When AgGaS₂ (AGS) (I4/mcm, no. 140) is calculated with r2SCAN, the net magnetic moment μ is 0.0 μ_B/atom.
When La₂CoAs₄ (Pm, no. 6) is calculated with r2SCAN, the modulus of elasticity in shear is 43 GPa and the Young's modulus (Y) is 108 GPa.
We ran r²SCAN+U on FeSc₃O₆ (C2, no. 5) and found that its net magnetic moment μ is 0.0 μ_B/atom.
When the (1 1 3) facet of TiCoPd₂ (P4mm, no. 99) is calculated with PBEsol, the surface energy is 2.2 J m⁻².
When NaGaH₄ (sodium tetrahydrogallate) (P2₁/c, no. 14) is calculated with r2SCAN (remark: the crystal is unstable), the mean reaction energy for full H₂ release is -0.14 eV per molecule.
When MoS3 (P1) is calculated with r²SCAN+rVV10, the V/N is 21 Å³/atom.
We ran r²SCAN+U+rVV10 on Mn₇SF₁₂ (P1, no. 1) and found that its ρ_calc is 3.90 g/cm^3 and its formation energy with respect to competing phases is 96 meV per atom.
When Fe7Co10SnGe2 (I4/mmm) (double counting: fixed, bands: r2scan, kelvin: 600) is calculated with r²SCAN+DMFT at 600 K with a fixed double counting, paramagnetic, the DMFT spectral gap in the paramagnetic state is 0.0 eV, the maximum single-axis long-lived local moment of the paramagnetic phase from DMFT is 2.54 μB and the maximum DMFT instantaneous local moment √⟨m_z²⟩ is 2.75 μB.
When SrHf₂H₆ (P4/nmm, no. 129) is calculated with r2SCAN, the modulus of elasticity in shear is 24 GPa and the Young's modulus (Y) is 67 GPa.
When TiRuO₄ (Pmn2₁, no. 31) is calculated with r²SCAN+U, the calculated lowest direct bandgap is 0.38 eV.
When NaCdAs (P4/nmm, no. 129) (type: half-Heusler) is calculated with the RPA on a second structure type (on r²SCAN's orbitals), the RPA-calculated relative energy E_rel of the C1_b (half-Heusler) structure is 29 meV per atom and the absolute value of the energy difference ΔE with respect to the half-Heusler (C1_b) polymorph in the random-phase approximation is 29 meV per atom.
We ran HSE06 on Cs₂AgVSe₄ (Fddd, no. 70) and found that its net magnetic moment μ is 0.0 μ_B/atom.
When Sc2ZnAl3 (Fmmm) is calculated with r2SCAN, the ρ_calc is 3.64 g/cm^3, the formation energy with respect to competing phases is 16 meV per atom, the cohesive energy E_c is 3.88 eV per atom and the DOS(E_F) is 0.43 per eV per atom.
We ran r2SCAN on CoRu₃ (P-3m1, no. 164) and found that its incompressibility is 293 GPa.
When Mg₃ZrB₆O₁₄ (Cm, no. 8) is calculated with r2SCAN, the V/N is 8 Å³/atom.
When Sn₂C (Pmma, no. 51) is calculated with r2SCAN, the V/N is 29 Å³/atom.
When Fe₂Se₃ (ferric selenide) (Cmc2₁, no. 36) is calculated with r2SCAN, the ρ_calc is 4.72 g/cm^3 and the cohesive energy E_c is 3.69 eV per atom.
When BaScCo₃ (R3m, no. 160) is calculated with r2SCAN, the site magnetic moment (max.) is 1.60 μB, the magnetization is 0.34 T, the Fermi-level spin polarization magnitude is 61 % and the lowest energy among non-FM spin configurations, referenced to FM is 23 meV per magnetic atom.
We ran r2SCAN on TiGaSn (Cmmm) (no spin) and found that its formation energy is -0.1 eV per atom.
When the (0001) facet of SbAs (antimony arsenide) (R-3m, no. 166) is calculated with r²SCAN+D4, the surface energy is 0.2 J m⁻².
We ran r2SCAN on the (1 1 0) facet of CaIn (Pm-3m, no. 221) and found that its surface energy is 0.7 J m⁻².
When Ni₅Si₃ (P6₃/mcm, no. 193) is calculated with r2SCAN, the formation energy is -0.5 eV per atom.
We ran r2SCAN on Mn5Si3N8 (P-4) and found that its net magnetic moment μ is 0.2 μ_B/atom.
We ran r2SCAN on SrCu(SO₃)₂ (C2/c, no. 15) and found that its site magnetic moment (max.) is 0.68 μB and its magnetization is 0.00 T.
When PtHfTeSe₆ (P-31c, no. 163) is calculated with r²SCAN+rVV10, the net magnetic moment μ is 0.0 μ_B/atom.
When Ag₂HfGeO₅ (P2₁/c, no. 14) is calculated with r2SCAN, the ρ_calc is 7.62 g/cm^3, the formation energy with respect to competing phases is 34 meV per atom and the cohesive energy E_c is 5.25 eV per atom.
We ran r2SCAN on MgB₁₂H₁₂ (magnesium closo-dodecaborate) (R-3, no. 148) and found that its V/N is 10 Å³/atom.
We ran r2SCAN on 3R-copper scandium oxide and found that its incompressibility is 150 GPa.
We ran r²SCAN+rVV10 on TiCoNi₂Sb₄ (P2/m, no. 10) and found that its ρ_calc is 8.15 g/cm^3, its cohesive energy E_c is 4.11 eV per atom and its DOS(E_F) is 0.446 per eV per atom.
We ran r2SCAN on Al₂Si (P2₁/m, no. 11) and found that its formation energy is 0.0 eV per atom.
We ran r²SCAN+rVV10 on the (0 0 1) facet of Tl₆Se₂S (C2/m, no. 12) and found that its surface energy is 0.3 J m⁻².
When Fe2Ga3Al5 (P4/nmm) is calculated with r2SCAN, the ρ_calc is 5.16 g/cm^3, the formation energy with respect to competing phases is 87 meV per atom, the cohesive energy E_c is 3.66 eV per atom and the DOS(E_F) is 0.21 per eV per atom.